Calculated properties

| crystal | symmetry | system | method | result |
|---|---|---|---|---|
| intermetallic AlCu | No. 2 | - | r²SCAN | average DOS within approximately ±0.2 eV of the Fermi level 0.201 states/eV per atom |
| Ge5SSeTe3 | No. 8 | +2% uniaxial strain along [010] | LDA | volume 23.9 Å³/atom |